DFT results

r2SCAN gives an O atom (bonded to 2 In and 2 Zn; 3.41 Å from the defect) at interstitial H (charge +1; as a hydroxyl; nearest metals Zn at 2.5 Å, In at 2.8 Å, In at 2.8 Å, Ga at 3.0 Å and In at 3.1 Å) in a-InGaZnO$_{4}$ (cooling rate 270 K/ps) (remark: such values missed their lab check; a learned potential made the glass) an oxygen-17 quadrupolar coupling C_Q of 2.78 MHz and a quadrupole asymmetry parameter η of 0.85.
transition-state theory on r2SCAN+rVV10 predicts that the reaction RuCp2 → C10H9Ru* + H* (by C-H scission, with the H going to the surface's N; RuCp2 = bis(cyclopentadienyl)ruthenium) at a full inhibitor layer of bis(dimethylamino)dimethylsilane (bound by SiMe2(NMe2)2 → SiC4H12N* + C2H6N*; 1.1 per nm²), less one molecule per cell, on clean (100)-oriented TiN surface (1.78 nm² cell, gas at 10 Pa) (remark: not checked against measurements; with estimated vibrations) has a log10 of the prefactor of the reaction from the adsorbed state in s⁻¹ at 250 °C of 12.8 and a log10 k$_{fwd}$ (k$_{fwd}$ in s⁻¹, adsorbed reactant) at 250 °C of 5.1.
scalar-relativistic PBE0 predicts that an isolated neutral Pd–Re atom pair (lowest electronic state found, head-on collision, by centre-of-mass energy) (remark: not checked against measurements) has a classical turning point at 300 eV of 0.957 Å, a classical turning point at 1000 eV of 0.729 Å and a classical turning point at 3000 eV of 0.536 Å.
ωB97M-V//ωB97X-D3(BJ) predicts that gaseous HfCl4(SMe2) (name: tetrachloro(dimethyl sulfide)hafnium) has a S 3p contribution to the hole orbital after ionisation without geometry relaxation of 68 %, a Cl 3p contribution to the hole orbital after ionisation without geometry relaxation of 18 %, a H 1s contribution to the hole orbital after ionisation without geometry relaxation of 8 % and an RMS radius of the vertically ionized orbital of 2.1 Å.
r2SCAN predicts that an O atom (bonded to 1 In and 3 Zn; 3.92 Å from the defect) at interstitial H (charge +1; as a hydroxyl; nearest metals Ga at 2.4 Å, Zn at 2.4 Å, Zn at 2.6 Å, Ga at 3.2 Å and Zn at 3.4 Å) in amorphous In-Ga-Zn oxide (In:Ga:Zn = 1:3:6) (remark: not checked against measurements; a learned potential made the glass; without the cell's charged background, about 0.2 eV higher per unit of positive charge; with the core hole its sign may differ) has an O 1s binding energy shift in the initial-state approximation, relative to the O mean in the pristine film of 0.03 eV and an initial-state O 1s core-level shift (CLS) from the same atom's binding energy in the pristine structure of -0.01 eV.
transition-state theory on rev-vdW-DF2//r2SCAN+rVV10 predicts that the reaction Hf(MeCp)2Me(OMe) → Hf(MeCp)2(OMe)* + Me* (opening one of the surface's Si-O bonds; Hf(MeCp)2Me(OMe) = methoxo(methyl)bis(methylcyclopentadienyl)hafnium) on amorphous SiO2 with 4.1 Si-CH3 per nm² (1.45 nm² cell, gas at 10 Pa) (remark: this method missed its lab check on sticking probabilities; a lower path may exist; may include the release of crowding strain; one patch of a glass that a learned potential made; the slab may have a lower form) has an Arrhenius activation energy at 250 °C, relative to the adsorbed state of 2.08 eV, a log10 k$_{fwd}$ (k$_{fwd}$ in s⁻¹, adsorbed reactant) at 250 °C of -9.5, a log10 of the reverse rate constant in s⁻¹ at 250 °C of -10.2 and a log10 of the reaction probability at 250 °C of -22.5.
r2SCAN+rVV10 predicts that regular aluminum-oxygen bond near the interface of amorphous Al$_{2}$O$_{3}$ on amorphous InGa$_{3}$Zn$_{2}$O$_{8}$ (1.9 Å into the amorphous Al2O3 from interface 1, total charge 0, reaction: Al-O + H2 → Al-H + H-O) (remark: one path at one site in one model; the bonds that change differ from those named; the end is hardly a minimum; not checked against measurements) has an energy of the reaction-path end point relative to the neutral site and H$_{2}$ at infinite separation of 2.39 eV.
r2SCAN predicts that interstitial N in wurtzite GaN [P63mc] (net spin 1 μB at charge 0 and 0 μB at charge -1) (remark: such barriers missed their lab check, and real ones can be far lower) has an electron capture barrier E$_{b}$ (classical, CCD, initial charge state q = 0) of 0.05 eV, a Marcus barrier for conduction-band electron capture by the 0 charge state of 0.05 eV, a hole capture barrier E$_{b}$ (classical, CCD, initial charge state q = -1) of 0.86 eV and an activation barrier for capture of a hole at charge -1, Marcus model of 0.72 eV.
DLPNO-CCSD(T)/CBS//B3LYP-D4 plus ωB97M-V/SMD solvation gives HF-mediated Si–O bond hydrolysis in Si(OH)F$_{2}$–OSiH$_{3}$ (SiO$_{2}$ cluster model) in water (3 further explicit waters, etchant at 1 mol/L, associative path) (remark: this method missed its lab check) a Gibbs energy ΔG at 25 °C of the third intermediate (an adduct) referenced to infinitely separated reactants of 57.7 kJ mol⁻¹, a Gibbs free energy of the fourth transition state (Si-O bond cleavage) relative to the separated reactants at 25 °C of 60.5 kJ mol⁻¹ and a Gibbs energy ΔG of the post-reactive complex relative to the reactants at infinite separation (25 °C) of 43.9 kJ mol⁻¹.
RPBE on r2SCAN+rVV10 geometries gives single Co atom on freestanding 1H-WS$_{2}$ monolayer with two adjacent S column vacancies (four S atoms missing) (remark: not checked against measurements; assumes that the spin changes freely) a trans-sheet penetration energy barrier measured from the as-landed position of 1.86 eV.
rev-vdW-DF2 gives the reaction Ru(cymene)* + O* → Ru(cyclo[C(CH(CH2)(CH3))CHCHC(CH3)CHCH])* + OH* on Ru(10-15) (cymene: p-cymene) a breaking C-H bond distance at the TS of 1.44 Å, a forming H-O bond distance at the TS of 1.23 Å, an imaginary frequency of the transition state (magnitude, rigid slab) of 1350 cm^-1, a transition-state net Bader charge of the adsorbate of -0.96 e and a ZPE correction to E$_{a}$,fwd of -0.13 eV.
scalar-relativistic MP2 predicts that an isolated pair of neutral As and Ag atoms (lowest electronic state found, relative to the separate atoms) (remark: not checked against measurements) has a two-body interaction energy at 1.4 Å separation of 25.38 eV, a two-body interaction energy at 1.5 Å separation of 15.39 eV, a two-body interaction energy at 1.6 Å separation of 9.005 eV, a two-body interaction energy at 1.8 Å separation of 2.289 eV, a two-body interaction energy at 2 Å separation of -0.377 eV and a two-body interaction energy at 2.2 Å separation of -1.298 eV.